Simulation summary

Cu (Fm-3m), step kink (step edge ∥ [011]) on the (100) surface, unreconstructed, from the vicinal (11 -2 1) surface with kinks 7.6 Å apart and terraces 9.3 Å wide / PBEsol (remark: the same calculation in r2SCAN+rVV10 missed its lab check; not converged with the slab's thickness or the k-mesh) / average distance between independent, thermally generated kinks as estimated at 25 °C 29 nm